DFT-PBEsol predicts that InBN2 [P-4m2] (biaxially strained by -3% in the (001) plane) has a strain perpendicular to the (001) plane of 2.101 %. DFT-PBEsol gives PbFCl-type LaSF (biaxially strained by +3% in the (001) plane) a strain perpendicular to the (001) plane of -3.139 %. DFT-PBEsol gives beta-Sn [I4_1/amd] (biaxially strained by -0.8% in the (001) plane) a strain perpendicular to the (001) plane of 0.498 %. DFT-PBEsol predicts that MoSi2-type Ti2Pd (biaxially strained by -1.5% in the (001) plane) has a strain perpendicular to the (001) plane of 2.227 %. DFT-PBEsol gives rutile IrO2 (biaxially strained by +1.6% in the (001) plane) a strain perpendicular to the (001) plane of -1.052 %. DFT-PBEsol gives rutile RuO2 (biaxially strained by -3% in the (001) plane) a strain perpendicular to the (001) plane of 2.199 %. DFT-PBEsol predicts that GaAlN2 [P4/mmm] (biaxially strained by +2.4% in the (001) plane) has a strain perpendicular to the (001) plane of -1.921 %. DFT-PBEsol predicts that cubic ZnS (biaxially strained by -3% in the (001) plane) (remark: doubtful) has a strain perpendicular to the (001) plane of 3.609 %.